DFT results

When Ni$_5$Ga$_3$ [Pbam] is calculated with r2SCAN meta-GGA, the states at the Fermi level is 0.53 per eV per atom.